Calculated properties

Within DFT (PBEsol), the iron cobalt boride FeCo3B4 [Pm, #6] is found to have a density of states within about 0.4 eV of the Fermi energy of 0.658 states/eV per atom, a spin polarisation near the Fermi level of -27.05 %, a Hill-averaged shear modulus G_H of 157.0 GPa, a polycrystalline Young's modulus (Hill) of 405.6 GPa, a maximum atom-resolved spin moment of 0.837 Bohr magnetons and a Voigt-Reuss-Hill Poisson ratio ν_VRH of 0.292.